DFT results

| crystal | symmetry | theory | compression modulus [GPa] |
|---|---|---|---|
| GeSnO4 | F-43m | PET-OMat-S (machine-learned potential) | 90 |
| rhombohedral In<sub>2</sub>Ga<sub>3</sub>N<sub>5</sub> | R3m | DFT-PBEsol | 160 |
| trigonal MgZn<sub>2</sub>SeTe<sub>2</sub> | P3m1 | PET-MAD-S 1.6 (machine-learned potential) | 44 |
| ZnNi3O4 | R-3m | PET-OMat-S (machine-learned potential) | 192 |